Computed values

DFT-HSE06 gives Si on C's site near the interface of nitrided SiO2 on the polar faces of 4H-SiC (0.4 Å into the 4H-SiC from interface 2, the C face, (000-1), of 4H-SiC against nitrided SiO2, at a site bonded to 1 O + 3 Si) (remark: one site in one model; this method missed its lab check) a defect level (+1/0) above EV of 4H-SiC of 0.12 eV, a +1/0 transition level below the CBM of 4H-SiC of 3.01 eV, a thermodynamic transition level ε(+1/0) relative to the valence band maximum of amorphous SiO2 of 2.40 eV and an EC − Et (+1/0, a-SiO2) of 5.08 eV.